CCSD(T) with measured sublimation enthalpies run on reaction Mo(N(CH3)2)4(g) + 16/3 O3(g) → Mo(s) + 8 CO2(g) + 12 H2(g) + 2 N2(g) finished: ΔH_rxn(298 K) = -41.96 eV
CCSD(T) with measured sublimation enthalpies run on reaction Ru(CH3)Cp(CO)2(g) + CH3OH(g) → Ru(s) + CpH(g) + HCHO(g) + 2 CO(g) + CH4(g) finished: ΔH_rxn(298 K) = 1.37 eV